{"formula": "wurtzite GaN", "sg": "P63mc", "case": "Fe on Ga's site next to interstitial Be, charge +1, spin 2, about Cs symmetry, nucleus: Ga with 4 N at 1.94 to 1.95 Å, 2.9 Å from the atom with the most spin", "xc": "DFT-HSE06", "⁶⁹Ga quadrupole coupling constant [MHz]": -4.77, "η_EFG": 0.15, "Voronoi spin population of the atom [electrons]": 0.009, "integrated s spin density inside the atomic PAW sphere [electrons]": 0.001, "spin-up minus spin-down p occupation in the atom's PAW sphere [electrons]": 0.002, "d-orbital spin population in the atom's PAW sphere [electrons]": 0.004}
{"formula": "IGZO (InGaZnO₄)", "sg": "No. 10", "case": "Ir dopant on a Ga site, Ga and Zn ordered in rows, charge 0, spin 1, about Cs symmetry, nucleus: Ga with 5 O at 1.86 to 2.21 Å, 3.39 Å from the atom with the most spin, mean of 2 alike", "xc": "DFT-HSE06", "⁶⁹Ga quadrupole coupling constant [MHz]": 13.6, "η_EFG": 0.51, "Voronoi spin population of the atom [electrons]": 0.011, "integrated s spin density inside the atomic PAW sphere [electrons]": 0.005, "spin-up minus spin-down p occupation in the atom's PAW sphere [electrons]": 0.006, "d-orbital spin population in the atom's PAW sphere [electrons]": 0.003}
{"formula": "beta-gallium oxide", "case": "defect pair of a Ca dopant on a Ga site and a Li dopant on a Ga site, charge -2, spin 1/2, on the Ga site with 4 O at a mean 1.84 Å and the Ga site with 6 O at a mean 2.00 Å, about C1 symmetry, nucleus: Ga with 6 O at 1.84 to 2.12 Å, 4.14 Å from the atom with the most spin", "xc": "PBEsol on HSE06 geometries", "⁶⁹Ga quadrupole coupling constant [MHz]": -24.0, "Voronoi spin population of the atom [electrons]": 0.001}